DFT results

At the r²SCAN+rVV10 level, Hf3TeCl7 in Cm shows a per-atom electron population of the occupied Cl(3p) states of 5.3 and a DOS-weighted average of E − E_VBM over occupied Cl 3p states of -5.00 eV.

At the r²SCAN+rVV10 level, C8H5F in P21 shows a bulk modulus of 10 GPa.

According to r²SCAN+rVV10 shifted to the HSE06 gap, BiCdSrI in R-3m has a n⊥c (λ = 589 nm) of 3.16 and a refractive index at 589 nm for light polarized along c of 3.28.

According to DFT (r2SCAN), Ti2RhSe4 in C2/m has a bare intraband plasma frequency ħω_p of 2.73 eV, a smallest principal Drude plasma energy ħω_p of 2.44 eV, a lowest plasmon excitation energy of 7.69 eV, a plasmonic figure of merit −ε′/ε″ at 633 nm of 0.00, an αs (opaque sample) of 51 % and a T_lum (film thickness 10 nm) of 40 %.

According to r²SCAN shifted to the HSE06 gap, RhSiTe in P2_1/c has an index of refraction along b at a wavelength of 589 nm of 4.59, a n (λ = 589 nm, E at 21° to a) of 4.54 and a n(589 nm) at 46° from c of 5.17.

At the r²SCAN+U level, PuPtRa2O6 in Fm-3m shows a mean atoms-in-molecules (AIM) basin volume for Ra of 24.9 Å^3, a mean atoms-in-molecules (AIM) basin volume for Pt of 12.4 Å^3, a mean atoms-in-molecules (AIM) basin volume for Pu of 15.2 Å^3 and a mean atoms-in-molecules (AIM) basin volume for O of 12.7 Å^3.

According to DFT (r2SCAN), Ga2Pd5Sr in Immm has a calculated band gap of 0.00 eV.

According to DFT (r2SCAN), CsCa(N3)3·H2O in P-1 has an abs(CQ) for Ca of 1.12 MHz, a highest nuclear quadrupole resonance frequency of calcium of 0.229 MHz, a Vzz at the O nucleus of -13.9 ×10²¹ V/m², an EFG asymmetry parameter η at the O site of 0.78, an abs(CQ) for O of 8.61 MHz and a highest nuclear quadrupole resonance frequency of oxygen of 2.36 MHz.